Computed values

Within HSE06 on r2SCAN geometries, an O atom (bonded to 2 In and 2 Zn at 1.98 to 2.36 Å) in amorphous indium zinc oxide with an atomic In:Zn ratio of 1:2 (defect-free quenched configuration #1) (remark: such values missed their lab check; a learned potential made the glass) is found to have a ¹⁷O quadrupolar coupling constant C_Q of 2.33 MHz.
the Cl⁻ + MoOCl3⁺ ion-pair channel of gas-phase MoOCl4 under electron impact was studied in PBE0-D3(BJ)//ωB97X-D3(BJ) (remark: not checked against measurements), where its thermochemical threshold Eth(0 K) equals 7.18 eV.
Within r2SCAN+rVV10, the H2S/α-Al2O3(0001) adsorption system, bare surface (molecular adsorption, coverage 0.73 nm⁻²) (remark: not checked against measurements; at best metastable, as a reacted form is lower in r2SCAN+rVV10) is found to have a binding energy to the surface (negative if bound) of -1.02 eV.
Within r2SCAN + transition-state theory with r2SCAN vibrations, rhodium (Rh) in Fm-3m (remark: this method missed its lab check on diffusion in compounds, but not in pure metals) is found to have an Ea of the net-transport (non-tracer) diffusivity of Rh at 300 °C of 3.70 eV, a log10 D_Rh (cm²/s) at 100 °C, net transport, not tracer of -49.7, a log10 D_Rh (cm²/s) at 300 °C, net transport, not tracer of -32.3, a log10 D_Rh (cm²/s) at 400 °C, net transport, not tracer of -27.4, a pre-exponential factor of the net-transport (not tracer) diffusion coefficient of Rh of 2 cm²/s and an activation volume for net-transport (non-tracer) diffusion of Rh of 0.86 atomic volumes.
layered hexagonal Al0.75Sc0.25N alloyed with Ga (16.7% of the cation sublattice), flat layers imposed (film constrained in plane to the (0001) net of the wurtzite phase, equibiaxial strain +1%, alloy modeled by one Al28Sc12Ga8N48 SQS) was studied in r2SCAN+rVV10, where its Al effective coordination number equals 3.6, its average first-shell bond length of Al equals 1.868 angstrom, its Ga effective coordination number equals 3.4, its average first-shell bond length of Ga equals 1.893 angstrom, its Sc effective coordination number equals 4.4 and its average first-shell bond length of Sc equals 2.054 angstrom.
A Ga atom (bonded to 4 O; 1.90 Å from the defect) at an O vacancy (charge +2; the missing O was bonded to 3 Ga; nearest metals Ga at 1.9 Å, Ga at 1.9 Å, Ga at 2.4 Å, Zn at 2.7 Å and Zn at 3.1 Å) in amorphous phase of In-Ga-Zn-O with 1:3:2 cation stoichiometry was studied in r2SCAN meta-GGA (remark: not checked against measurements; a learned potential made the glass; without the cell's charged background, about 0.2 eV higher per unit of positive charge; with the core hole its sign may differ), where its initial-state contribution to the Ga 1s binding energy shift from the average over Ga atoms in the defect-free film equals 0.57 eV and its initial-state Ga 1s core-level shift (CLS) from the same atom's binding energy in the pristine structure equals 0.66 eV.
Within scalar-relativistic MP2, the nickel–barium neutral-atom pair in isolation (lowest state found, E(AB) − E(A) − E(B)) (remark: not checked against measurements; far from CCSD(T), as second order isn't enough) is found to have a V(r = 1.5 Å) of 9.863 eV, a V(r = 1.6 Å) of 4.149 eV, a V(r = 1.8 Å) of -1.569 eV and a V(r = 2 Å) of -3.416 eV.
Within harmonic transition-state theory on r2SCAN+rVV10//rev-vdW-DF2, the SiHCH3* → CH3* + SiH* step on the Si-terminated PtSi(011) surface, indexed with b < a < c (remark: the same calculation in rev-vdW-DF2 missed its lab check on barriers; a stray imaginary mode, so a lower structure may lie near) is found to have a decadic logarithm of the forward rate coefficient in s⁻¹ at 200 °C of 1.5, a decadic logarithm of the forward rate coefficient in s⁻¹ at 300 °C of 3.5, a decadic logarithm of the forward rate coefficient in s⁻¹ at 400 °C of 4.9 and a log10 of the reverse rate coefficient in s⁻¹ per surface site at 300 °C, for unit coverages of the reacting species of -0.8.
The reaction C (adatom) + Si (top layer) → C (top layer) + Si (adatom) (an adatom's exchange into the top layer) on clean Si(001)-2×1, strained by +3.0% in its plane (2.51 nm² cell) was studied in transition-state theory on HSE06-D3(BJ)//r2SCAN+rVV10 (remark: not checked against measurements; a bare dimer is flat rather than buckled in some state; on this stretched face a flat dimer may be lower), where its log₁₀ of the first-order rate constant for barrier crossing at 400 °C, in s⁻¹ equals 6.1, its log₁₀ of the first-order rate constant for barrier crossing at 600 °C, in s⁻¹ equals 7.7, its log₁₀ of the first-order rate constant for barrier crossing at 800 °C, in s⁻¹ equals 8.7 and its log₁₀ of the first-order rate constant for barrier crossing at 1000 °C, in s⁻¹ equals 9.4.
Within r2SCAN+rVV10, a shorted capacitor of wurtzite AlN (0001) between RuAl(110) electrodes (8 cation planes thick, CsCl-type RuAl strained to fit the film, abrupt single-domain model, at the interface that the polarization points away from) (remark: not checked against measurements; the electrode is strained by up to 6.2%; an electrode reconstructed) is found to have a height of the first electrode layer above the film's outermost cations of 2.52 angstrom, an electrode rumpling (first atomic layer) of 0.31 angstrom, a Bader charge per unit area of the electrode half nearer the interface of 5.30 e/nm², a mean Bader charge q_Bader of the film's outermost N of -2.24 e and a Δz_max of the film's N beyond its outermost cations of 0.71 angstrom.
a Si dangling bond with two Ge back bonds and one Si back bond near the interface between a HfO2/SiO2 stack and Si0.75Ge0.25(001) strained to the Si lattice constant (0.6 Å into the Si0.75Ge0.25 from interface 4, the lower (001) face of Si0.75Ge0.25 against SiO2, total charge 0, reaction: Si• + HCl → Si-Cl + H) was studied in RPBE (remark: one path at one site in one model; the released atom ends up bonded, not free; not checked against measurements), where its total-energy change from initial to final state equals -0.40 eV.
Mo(CH3C(CH2)(CH3)N)((CH3)3CN)(ads) → Mo((CH3)3CN)(ads) + CH3C(CH2)(CH3)N(ads) on Mo(321) was studied in optB88-vdW//rev-vdW-DF2 (remark: this method puts whole depositions too far uphill), where its surface reaction energy ΔE, each adsorbate in its own cell equals 0.30 eV.